Relaxed structures from a DFT study of an O dangling bond (backed by two Hf) near the interface of amorphous HfO2 on monolayer MoS2

They can include metastable forms and reference structures, such as a clean host or a free molecule. Learned potentials proposed many of the starting structures, and made any amorphous part.

A reaction's end (H8Hf46Mo16O96S32), relaxed in r2SCAN+rVV10:
198
Lattice="12.6898 0 0 0 10.9897 0 0 0 19.6023" pbc="T T T"
S 7.746 1.384 1.52
S 10.949 1.39 1.546
S 6.16 4.128 1.541
S 9.365 4.115 1.531
S 12.543 4.118 1.544
S 1.436 6.871 1.541
S 7.753 6.876 1.516
S 10.952 6.86 1.498
S 3.022 9.64 1.546
S 9.362 9.645 1.527
S 12.553 9.628 1.506
S 1.427 1.385 1.553
S 4.577 1.392 1.561
S 3.004 4.127 1.586
S 4.568 6.897 1.58
S 6.168 9.638 1.56
Mo 10.962 8.694 3.049
Mo 3 0.469 3.121
Mo 6.174 0.474 3.108
Mo 9.342 0.476 3.079
Mo 12.527 0.452 3.093
Mo 1.419 3.207 3.132
Mo 4.595 3.216 3.127
Mo 7.764 3.219 3.078
Mo 10.946 3.22 3.105
Mo 3.006 5.963 3.128
Mo 6.18 5.966 3.093
Mo 9.356 5.965 3.062
Mo 12.528 5.961 3.087
Mo 1.432 8.705 3.085
Mo 4.596 8.721 3.122
Mo 7.763 8.707 3.076
S 7.763 1.396 4.648
S 9.347 4.146 4.64
S 7.78 6.883 4.631
S 10.929 6.878 4.622
S 9.37 9.598 4.588
S 12.531 9.593 4.617
S 1.391 1.359 4.663
S 4.591 1.381 4.681
S 10.914 1.371 4.65
S 3.015 4.134 4.698
S 6.2 4.141 4.652
S 12.518 4.149 4.665
S 1.414 6.882 4.664
S 4.611 6.882 4.67
S 2.999 9.62 4.671
S 6.199 9.627 4.67
H 9.01 10.116 6.684
O 2.447 2.032 7.211
H 8.995 3.367 7.152
O 11.936 10.655 7.25
O 12.058 2.562 7.355
H 6.282 5.434 7.383
O 12.182 7.547 7.374
O 9.14 10.795 7.358
O 6.684 6.309 7.524
O 3.644 6.619 7.542
Hf 10.763 1.147 7.551
O 5.323 3.873 7.733
O 1.531 4.774 7.658
O 4.315 9.757 7.811
O 8.908 2.811 7.947
O 1.965 9.717 7.904
Hf 3.575 4.733 8.192
Hf 3.087 0.503 8.291
O 5.152 1.077 8.256
Hf 0.085 9.23 8.296
Hf 1.026 2.857 8.365
O 11.044 4.906 8.389
Hf 0.021 5.968 8.409
H 10.424 8.09 8.489
O 7.535 8.976 8.483
Hf 6.553 2.606 8.642
Hf 3.306 8.149 8.67
Hf 5.935 10.191 8.853
O 1.381 7.439 9.132
O 7.481 0.66 9.242
Hf 7.167 7.023 9.246
O 10.605 8.726 9.207
O 1.062 1.073 9.27
O 9.11 6.428 9.394
Hf 8.983 10.143 9.421
O 10.476 0.643 9.461
O 3.045 3.158 9.491
O 7.422 4.436 9.539
Hf 9.566 4.367 9.589
O 5.276 8.039 9.586
O 0.781 4.081 10.142
O 3.621 5.587 10.056
O 3.153 0.08 10.276
O 0.385 9.627 10.306
O 12.105 6.52 10.36
O 5.912 2.555 10.507
O 11.11 3.187 10.537
O 8.468 8.569 10.844
O 5.785 10.566 10.79
O 3.071 8.229 10.851
O 8.532 2.66 10.975
Hf 10.14 7.267 11.008
O 6.53 6.259 11.098
Hf 1.125 0.445 11.163
Hf 0.859 7.85 11.167
Hf 10.29 1.58 11.311
Hf 2.657 4.003 11.272
O 8.83 10.965 11.325
Hf 7.053 1.093 11.441
O 10.179 5.287 11.406
Hf 4.586 6.817 11.382
Hf 6.787 4.196 11.538
Hf 12.156 4.684 11.623
Hf 4.013 10.1 11.822
O 1.431 5.621 11.931
O 1.78 2.223 12.071
O 11.571 8.237 12.088
O 12.012 0.735 12.175
O 4.828 4.503 12.182
O 5.278 8.553 12.453
O 2.057 10.236 12.482
Hf 8.216 9.314 12.766
O 4.52 0.543 13.039
O 6.783 2.474 13.017
O 8.13 4.699 13.035
O 9.23 7.388 12.992
O 1.409 7.925 13.06
O 7.133 10.924 13.204
O 9.784 1.722 13.282
O 12.304 3.585 13.314
O 3.708 6.624 13.255
O 9.922 9.836 13.508
O 2.707 4.07 13.555
O 12.129 6.162 13.646
Hf 1.731 6.105 13.994
Hf 11.152 0.374 14.13
Hf 1.313 2.596 14.101
Hf 11.025 7.964 14.062
O 5.976 6.009 14.225
Hf 8.492 3.037 14.27
Hf 5.046 7.845 14.347
Hf 5.836 0.894 14.444
Hf 4.561 4.531 14.376
Hf 8.017 6.299 14.41
O 7.196 8.351 14.423
Hf 1.574 9.472 14.383
O 12.218 9.606 14.545
O 1.684 0.552 14.653
O 3.523 9.12 14.842
O 4.739 2.554 15.059
O 9.962 6.196 15.142
Hf 11.526 4.799 15.17
O 12.415 1.777 15.312
O 0.888 4.57 15.292
O 10.154 3.288 15.438
O 1.343 7.551 15.397
O 7.486 1.808 15.515
O 7.793 4.543 15.515
O 3.325 5.726 15.515
O 5.68 10.276 15.637
O 10.149 0.551 15.796
O 9.904 8.73 15.875
O 2.246 2.624 16.067
O 11.958 6.569 16.412
O 5.206 7.806 16.387
O 7.818 6.944 16.491
O 5.264 4.512 16.591
Hf 7.057 8.909 16.621
Hf 1.265 0.742 16.697
O 1.611 9.696 16.653
Hf 3.857 9.526 16.855
Hf 11.203 2.104 17.017
Hf 4.213 2.514 17.046
O 11.803 4.103 17.146
Hf 10.14 7.13 17.113
O 8.051 10.553 17.157
O 3.323 0.558 17.258
Hf 1.202 4.009 17.261
Hf 7.167 5.079 17.332
Hf 0.795 7.747 17.26
Hf 10.236 10.207 17.35
O 12.049 0.143 17.385
Hf 3.77 5.994 17.447
Hf 7.723 1.578 17.482
O 3.027 7.926 17.809
O 5.77 1.587 17.857
O 1.585 5.937 17.859
O 11.57 8.486 17.939
O 0.527 2.235 17.98
O 3.215 4.006 18.048
O 5.611 9.494 18.144
O 9.728 1.297 18.177
O 7.799 3.449 18.152
O 9.147 5.671 18.227
O 8.907 8.532 18.246
O 5.641 6.084 18.519
H 5.793 10.378 18.5
H 9.524 4.89 18.648
H 5.798 6.863 19.066
H 8.787 8.369 19.188

A reaction's end (H8Hf46Mo16O96S32), relaxed in r2SCAN+rVV10:
198
Lattice="12.6898 0 0 0 10.9897 0 0 0 19.6023" pbc="T T T"
S 1.369 1.395 1.541
S 4.516 1.401 1.545
S 7.687 1.397 1.506
S 10.892 1.403 1.534
S 6.1 4.139 1.524
S 9.303 4.125 1.515
S 12.484 4.128 1.526
S 1.376 6.884 1.521
S 7.689 6.888 1.498
S 10.89 6.873 1.481
S 12.493 9.647 1.489
S 2.962 9.652 1.532
S 6.105 9.651 1.547
S 9.298 9.664 1.509
S 2.942 4.137 1.567
S 4.508 6.906 1.559
Mo 9.288 5.975 3.043
Mo 10.9 8.714 3.027
Mo 2.941 0.481 3.11
Mo 6.114 0.486 3.094
Mo 9.282 0.491 3.066
Mo 12.469 0.466 3.083
Mo 1.359 3.219 3.115
Mo 4.534 3.227 3.109
Mo 7.702 3.23 3.064
Mo 10.887 3.235 3.09
Mo 2.946 5.974 3.109
Mo 6.118 5.977 3.076
Mo 12.472 5.972 3.066
Mo 1.371 8.718 3.068
Mo 4.534 8.73 3.106
Mo 7.702 8.719 3.058
S 7.702 1.408 4.635
S 10.856 1.388 4.636
S 6.136 4.153 4.638
S 9.285 4.16 4.624
S 12.46 4.163 4.648
S 1.355 6.893 4.644
S 7.716 6.895 4.614
S 10.864 6.891 4.587
S 9.309 9.611 4.57
S 12.47 9.607 4.602
S 1.335 1.374 4.654
S 4.533 1.394 4.667
S 2.956 4.144 4.677
S 4.547 6.89 4.655
S 2.937 9.628 4.656
S 6.137 9.637 4.654
H 9.012 10.11 6.68
H 11.226 7.44 6.993
O 2.473 2.041 7.218
H 9.007 3.408 7.151
O 12.047 2.577 7.329
O 11.879 10.665 7.26
O 9.129 10.794 7.35
H 6.276 5.43 7.418
O 12.113 7.517 7.368
Hf 10.707 1.198 7.545
O 6.688 6.304 7.54
O 1.571 4.766 7.603
O 3.62 6.625 7.617
O 5.307 3.876 7.776
O 4.288 9.797 7.812
O 8.932 2.811 7.916
O 1.884 9.782 7.958
Hf 3.08 0.519 8.313
O 5.15 1.091 8.253
Hf 1.022 2.855 8.336
Hf 3.575 4.731 8.259
O 10.996 4.987 8.339
Hf 12.638 9.292 8.403
O 7.546 8.975 8.471
Hf 0.081 5.821 8.561
Hf 3.234 8.222 8.629
Hf 6.571 2.59 8.65
Hf 5.959 10.21 8.841
O 1.277 7.513 9.053
O 7.48 0.675 9.242
O 1.019 1.111 9.29
Hf 7.183 7.041 9.253
O 10.453 0.715 9.441
O 9.094 6.431 9.418
O 10.686 8.847 9.405
Hf 9.08 10.06 9.402
O 2.959 3.198 9.571
O 7.454 4.405 9.551
Hf 9.588 4.399 9.606
O 5.277 8.086 9.567
O 0.571 4.259 9.898
O 3.683 5.556 10.144
O 3.147 0.179 10.316
O 12.173 6.546 10.44
O 0.422 9.704 10.356
O 5.928 2.539 10.514
O 11.105 3.191 10.575
O 3.038 8.291 10.76
O 8.422 8.539 10.845
O 5.771 10.573 10.775
Hf 10.195 7.353 10.936
O 8.54 2.653 11.006
O 6.482 6.226 11.089
Hf 1.145 0.521 11.186
Hf 0.859 7.934 11.173
Hf 10.293 1.568 11.319
Hf 4.599 6.968 11.296
O 8.858 10.932 11.311
Hf 7.085 1.065 11.422
Hf 2.919 3.999 11.431
O 10.238 5.339 11.377
Hf 6.827 4.164 11.549
Hf 12.183 4.675 11.631
Hf 4.018 10.188 11.853
O 1.495 5.439 11.956
O 1.772 2.304 12.084
O 11.624 8.265 12.125
O 12.031 0.761 12.199
O 4.863 4.262 12.268
O 5.222 8.603 12.481
O 2.054 10.246 12.486
Hf 8.248 9.301 12.759
O 4.523 0.624 13.048
O 6.842 2.439 13.034
O 8.183 4.683 13.026
O 9.268 7.397 12.985
O 1.495 7.89 13.032
O 3.744 6.557 13.138
O 7.122 10.884 13.179
O 9.796 1.697 13.3
O 12.297 3.582 13.363
O 9.944 9.836 13.52
O 12.185 6.155 13.642
O 2.771 4.029 13.673
Hf 1.779 6.077 13.985
Hf 11.171 0.36 14.139
Hf 1.315 2.599 14.135
Hf 11.051 7.945 14.058
O 6.014 5.961 14.187
Hf 8.527 3.024 14.278
Hf 5.021 7.757 14.331
Hf 5.888 0.894 14.446
Hf 4.631 4.474 14.435
Hf 8.049 6.292 14.387
O 7.181 8.325 14.39
Hf 1.596 9.458 14.381
O 12.246 9.59 14.554
O 1.701 0.545 14.664
O 3.551 9.107 14.834
O 4.78 2.512 15.128
O 9.99 6.175 15.128
Hf 11.561 4.786 15.165
O 12.438 1.765 15.345
O 0.931 4.569 15.317
O 1.365 7.538 15.377
O 7.517 1.797 15.535
O 10.179 3.277 15.459
O 7.806 4.535 15.506
O 3.43 5.831 15.47
O 5.704 10.308 15.665
O 10.175 0.543 15.812
O 9.911 8.721 15.875
O 2.257 2.601 16.103
O 11.982 6.567 16.395
O 5.242 7.807 16.36
O 7.846 6.936 16.468
O 5.283 4.511 16.596
Hf 7.083 8.902 16.584
O 1.635 9.682 16.642
Hf 1.272 0.726 16.713
Hf 3.893 9.521 16.844
Hf 11.218 2.099 17.035
Hf 4.227 2.47 17.092
Hf 10.163 7.119 17.101
O 11.826 4.1 17.155
Hf 0.817 7.74 17.24
O 8.072 10.539 17.166
O 3.337 0.537 17.292
Hf 1.219 3.994 17.287
Hf 7.194 5.078 17.323
O 12.066 0.13 17.408
Hf 3.8 5.999 17.44
Hf 10.252 10.193 17.356
Hf 7.74 1.564 17.504
O 1.618 5.934 17.842
O 3.063 7.924 17.799
O 5.794 1.579 17.915
O 11.595 8.472 17.93
O 0.537 2.223 18.009
O 3.243 4.009 18.046
O 7.82 3.447 18.143
O 5.65 9.442 18.139
O 9.741 1.287 18.194
O 9.166 5.666 18.221
O 8.936 8.511 18.244
O 5.668 6.109 18.509
H 5.845 10.308 18.528
H 9.543 4.876 18.627
H 5.829 6.927 18.995
H 8.805 8.331 19.18

A reaction's end (H8Hf46Mo16O96S32), relaxed in r2SCAN+rVV10:
198
Lattice="12.6898 0 0 0 10.9897 0 0 0 19.6023" pbc="T T T"
S 1.421 1.408 1.546
S 7.738 1.411 1.516
S 10.942 1.416 1.539
S 9.355 4.142 1.527
S 12.535 4.145 1.535
S 6.154 4.155 1.536
S 1.427 6.897 1.533
S 7.744 6.902 1.513
S 10.943 6.886 1.493
S 3.014 9.665 1.541
S 9.353 9.671 1.519
S 12.544 9.654 1.499
S 4.568 1.416 1.555
S 2.997 4.153 1.575
S 4.562 6.922 1.574
S 6.159 9.664 1.557
Mo 10.953 8.721 3.043
Mo 2.993 0.495 3.116
Mo 6.166 0.5 3.103
Mo 9.334 0.503 3.072
Mo 12.519 0.477 3.086
Mo 1.412 3.233 3.12
Mo 4.587 3.241 3.118
Mo 7.755 3.244 3.074
Mo 10.939 3.247 3.097
Mo 2.998 5.988 3.12
Mo 6.171 5.992 3.09
Mo 9.347 5.992 3.058
Mo 12.521 5.987 3.079
Mo 1.423 8.73 3.079
Mo 4.587 8.746 3.118
Mo 7.755 8.733 3.071
S 7.755 1.422 4.643
S 10.908 1.4 4.642
S 6.189 4.165 4.649
S 9.34 4.172 4.635
S 7.771 6.91 4.628
S 10.923 6.905 4.617
S 9.363 9.625 4.581
S 12.523 9.62 4.612
S 1.383 1.387 4.656
S 4.583 1.408 4.676
S 3.007 4.156 4.685
S 12.512 4.175 4.656
S 1.406 6.907 4.657
S 4.599 6.905 4.667
S 2.988 9.645 4.666
S 6.19 9.653 4.665
H 9.039 10.139 6.673
O 2.477 2.032 7.214
H 8.965 3.417 7.177
O 11.886 10.683 7.241
O 9.118 10.825 7.348
O 12.007 2.647 7.376
H 6.285 5.444 7.424
O 12.206 7.498 7.391
Hf 10.726 1.2 7.546
O 1.614 4.787 7.567
O 6.708 6.309 7.562
O 3.667 6.633 7.617
O 5.304 3.883 7.776
H 10.406 5.83 7.818
O 4.289 9.801 7.797
O 8.892 2.845 7.96
O 1.873 9.713 7.957
O 10.877 5.075 8.208
Hf 3.029 0.482 8.29
O 5.122 1.097 8.263
Hf 1.027 2.884 8.327
Hf 3.591 4.752 8.273
Hf 12.581 9.208 8.313
Hf 0.171 5.945 8.468
O 7.533 8.987 8.465
Hf 3.27 8.219 8.64
Hf 6.527 2.576 8.659
Hf 5.947 10.223 8.838
O 7.463 0.686 9.245
O 1.413 7.397 9.166
O 1.022 1.121 9.261
Hf 7.172 7.064 9.276
O 10.449 0.709 9.438
O 9.079 6.393 9.409
O 10.656 8.847 9.398
Hf 9.069 10.068 9.388
O 2.907 3.243 9.578
O 7.403 4.419 9.597
O 5.285 8.101 9.573
Hf 9.471 4.342 9.692
O 0.456 4.278 9.8
O 3.734 5.55 10.169
O 3.135 0.176 10.3
O 0.419 9.675 10.307
O 12.138 6.569 10.378
O 5.902 2.538 10.532
O 11.057 3.186 10.527
O 3.071 8.328 10.788
O 8.406 8.533 10.83
O 5.759 10.58 10.777
Hf 10.192 7.357 10.918
O 8.537 2.681 10.986
Hf 1.123 0.493 11.146
O 6.479 6.247 11.124
Hf 0.853 7.938 11.158
Hf 10.291 1.554 11.313
Hf 4.593 6.99 11.319
O 8.844 10.938 11.301
Hf 7.069 1.062 11.424
O 10.224 5.334 11.374
Hf 2.933 3.989 11.454
Hf 6.78 4.168 11.589
Hf 12.175 4.678 11.57
Hf 3.999 10.192 11.847
O 1.486 5.411 11.922
O 1.764 2.29 12.062
O 11.609 8.252 12.117
O 12.017 0.752 12.18
O 4.853 4.245 12.311
O 5.228 8.623 12.499
O 2.031 10.243 12.473
Hf 8.225 9.29 12.752
O 6.839 2.431 13.032
O 8.167 4.678 13.03
O 9.248 7.391 12.977
O 1.487 7.879 13.02
O 4.508 0.627 13.053
O 3.735 6.557 13.149
O 7.112 10.881 13.178
O 9.778 1.693 13.286
O 12.285 3.584 13.316
O 9.924 9.829 13.505
O 12.18 6.159 13.637
O 2.753 4.023 13.675
Hf 1.755 6.07 13.974
Hf 11.031 7.937 14.049
Hf 11.153 0.351 14.131
Hf 1.293 2.589 14.109
O 5.995 5.959 14.203
Hf 8.513 3.017 14.285
Hf 5.015 7.767 14.339
Hf 5.873 0.884 14.449
Hf 8.033 6.29 14.39
O 7.173 8.321 14.397
Hf 1.579 9.448 14.369
Hf 4.609 4.476 14.468
O 12.228 9.583 14.539
O 1.681 0.535 14.652
O 3.533 9.101 14.835
O 4.772 2.506 15.136
Hf 11.546 4.781 15.145
O 9.976 6.171 15.119
O 12.416 1.764 15.322
O 0.907 4.558 15.3
O 10.168 3.272 15.444
O 1.35 7.529 15.367
O 7.503 1.79 15.538
O 7.789 4.53 15.509
O 3.393 5.815 15.484
O 5.688 10.294 15.66
O 10.156 0.535 15.799
O 9.9 8.715 15.869
O 2.24 2.593 16.089
O 11.966 6.559 16.386
O 5.224 7.801 16.367
O 7.834 6.932 16.472
O 5.264 4.51 16.602
Hf 7.065 8.896 16.596
O 1.618 9.674 16.634
Hf 1.257 0.719 16.697
Hf 3.871 9.511 16.846
Hf 11.203 2.093 17.022
Hf 4.205 2.455 17.095
O 11.808 4.094 17.139
Hf 10.151 7.113 17.097
Hf 0.8 7.731 17.233
O 8.057 10.534 17.163
O 3.316 0.529 17.29
Hf 1.2 3.985 17.271
Hf 7.182 5.074 17.328
Hf 10.237 10.187 17.349
O 12.051 0.122 17.385
Hf 7.725 1.558 17.508
Hf 3.776 5.987 17.45
O 1.596 5.924 17.838
O 3.04 7.914 17.8
O 5.777 1.57 17.914
O 11.582 8.466 17.923
O 0.516 2.215 17.991
O 3.219 3.995 18.044
O 7.807 3.44 18.144
O 5.628 9.443 18.142
O 9.731 1.28 18.183
O 9.154 5.661 18.219
O 8.924 8.509 18.244
O 5.652 6.095 18.511
H 5.818 10.31 18.533
H 9.531 4.877 18.637
H 5.81 6.891 19.034
H 8.801 8.335 19.183

A reaction's end (H8Hf46Mo16O96S32), relaxed in HSE06+D3(BJ):
198
Lattice="12.6898 0 0 0 10.9897 0 0 0 19.6023" pbc="T T T"
S 7.623 1.373 1.538
S 6.035 4.115 1.544
S 9.232 4.108 1.547
S 12.405 4.107 1.55
S 1.298 6.861 1.538
S 7.623 6.868 1.529
S 10.815 6.855 1.518
S 2.886 9.627 1.546
S 12.412 9.626 1.52
S 1.292 1.369 1.559
S 4.448 1.374 1.558
S 10.817 1.381 1.569
S 2.868 4.11 1.573
S 4.441 6.879 1.568
S 6.036 9.624 1.564
S 9.221 9.637 1.552
Mo 10.826 8.693 3.046
Mo 12.399 0.445 3.091
Mo 2.87 0.457 3.101
Mo 6.042 0.461 3.092
Mo 9.21 0.468 3.082
Mo 1.288 3.196 3.108
Mo 4.461 3.202 3.098
Mo 7.631 3.207 3.071
Mo 10.815 3.214 3.098
Mo 2.873 5.949 3.095
Mo 12.4 5.949 3.07
Mo 6.046 5.953 3.075
Mo 9.216 5.954 3.059
Mo 1.297 8.695 3.066
Mo 4.459 8.705 3.097
Mo 7.625 8.694 3.071
S 1.274 1.355 4.633
S 4.459 1.372 4.637
S 7.624 1.385 4.621
S 10.792 1.369 4.625
S 2.884 4.121 4.641
S 6.056 4.127 4.615
S 9.212 4.136 4.613
S 12.396 4.14 4.628
S 1.29 6.869 4.617
S 4.468 6.865 4.625
S 7.636 6.869 4.603
S 10.798 6.867 4.583
S 2.866 9.606 4.628
S 6.054 9.614 4.632
S 9.23 9.589 4.569
S 12.404 9.586 4.59
H 9.037 10.124 6.672
H 11.267 7.445 6.95
H 9.017 3.414 7.136
O 2.477 2.043 7.214
O 12.056 2.582 7.33
O 12.136 7.531 7.348
O 11.888 10.675 7.254
O 9.146 10.797 7.348
H 6.294 5.444 7.449
Hf 10.72 1.205 7.54
O 1.589 4.779 7.611
O 6.72 6.308 7.556
O 3.625 6.635 7.644
O 5.32 3.899 7.8
O 4.295 9.816 7.818
O 8.95 2.824 7.9
O 1.893 9.797 7.951
Hf 3.083 0.532 8.312
O 5.161 1.105 8.254
Hf 1.034 2.87 8.328
Hf 3.588 4.746 8.287
O 11.001 5.024 8.331
Hf 12.647 9.303 8.394
O 7.553 8.999 8.482
Hf 0.091 5.837 8.56
Hf 3.237 8.246 8.624
Hf 6.58 2.605 8.659
Hf 5.967 10.235 8.841
O 1.276 7.539 9.05
O 7.489 0.686 9.245
O 1.049 1.133 9.294
Hf 7.198 7.071 9.258
O 10.46 0.724 9.436
O 9.096 6.439 9.433
O 10.7 8.853 9.399
Hf 9.097 10.07 9.4
O 2.953 3.223 9.582
O 7.486 4.384 9.563
Hf 9.612 4.416 9.6
O 5.289 8.101 9.565
O 0.544 4.269 9.873
O 3.713 5.545 10.175
O 3.162 0.184 10.316
O 0.433 9.726 10.346
O 12.204 6.558 10.446
O 5.95 2.547 10.524
O 11.102 3.203 10.582
O 3.05 8.297 10.742
O 8.451 8.549 10.848
O 5.785 10.581 10.774
Hf 10.219 7.36 10.93
O 8.551 2.646 11.029
O 6.485 6.226 11.071
Hf 1.17 0.533 11.184
Hf 0.872 7.965 11.168
Hf 10.305 1.575 11.319
Hf 4.614 6.992 11.285
O 8.875 10.937 11.309
Hf 7.103 1.071 11.426
O 10.267 5.354 11.367
Hf 2.968 3.991 11.461
Hf 6.855 4.164 11.557
Hf 12.206 4.68 11.625
Hf 4.039 10.209 11.857
O 1.52 5.401 11.963
O 1.807 2.302 12.095
O 11.645 8.273 12.117
O 12.051 0.776 12.189
O 4.904 4.239 12.297
O 5.216 8.61 12.484
O 2.072 10.245 12.476
Hf 8.28 9.311 12.76
O 4.558 0.641 13.041
O 6.875 2.437 13.044
O 8.203 4.691 13.037
O 9.292 7.411 12.987
O 1.528 7.884 13.018
O 3.776 6.543 13.129
O 7.142 10.883 13.173
O 9.825 1.704 13.299
O 12.328 3.593 13.36
O 9.972 9.844 13.518
O 12.213 6.165 13.649
O 2.804 4.029 13.684
Hf 1.802 6.077 13.976
Hf 11.075 7.958 14.047
Hf 11.203 0.369 14.128
Hf 1.339 2.605 14.135
O 6.044 5.97 14.195
Hf 8.56 3.033 14.281
Hf 5.037 7.753 14.326
Hf 5.921 0.909 14.439
Hf 4.661 4.485 14.443
Hf 8.079 6.303 14.398
O 7.201 8.33 14.384
Hf 1.62 9.456 14.373
O 12.276 9.601 14.524
O 1.719 0.542 14.66
O 3.575 9.107 14.828
O 4.813 2.518 15.138
O 10.027 6.198 15.131
Hf 11.594 4.797 15.167
O 12.467 1.768 15.337
O 0.96 4.566 15.313
O 10.213 3.29 15.448
O 1.367 7.542 15.362
O 7.548 1.806 15.534
O 7.843 4.553 15.512
O 3.459 5.848 15.464
O 5.726 10.321 15.657
O 10.213 0.547 15.803
O 9.986 8.722 15.872
O 2.282 2.595 16.099
O 12.017 6.532 16.435
O 5.259 7.825 16.354
O 7.87 6.963 16.477
O 5.309 4.529 16.593
Hf 7.081 8.923 16.573
O 1.666 9.68 16.63
Hf 1.303 0.725 16.704
Hf 3.909 9.517 16.837
Hf 11.252 2.094 17.024
Hf 4.253 2.459 17.093
O 11.862 4.08 17.147
Hf 10.21 7.13 17.11
Hf 0.854 7.729 17.236
O 8.102 10.534 17.157
O 3.359 0.537 17.291
Hf 1.247 3.986 17.281
Hf 7.225 5.089 17.326
Hf 10.291 10.197 17.34
O 12.097 0.136 17.403
Hf 3.823 5.991 17.439
Hf 7.77 1.565 17.501
O 1.661 5.923 17.841
O 3.081 7.92 17.791
O 5.823 1.576 17.913
O 11.658 8.47 17.924
O 0.573 2.217 18
O 3.272 4 18.035
O 7.836 3.449 18.133
O 5.663 9.472 18.13
O 9.767 1.288 18.178
O 9.194 5.671 18.218
O 9.03 8.535 18.262
O 5.686 6.099 18.515
H 5.844 10.35 18.487
H 9.564 4.884 18.622
H 5.848 6.878 19.05
H 8.934 8.419 19.208
